GGA-PBEsol run on TaWMo2Si8 (space group Pmmm), +0.75% biaxial strain in the (100) plane finished: density of states within about 0.4 eV of the Fermi energy = 0.218 states/eV per atom, strain energy = 1.909 meV/atom, mean biaxial stress (tension positive) = 3.158 GPa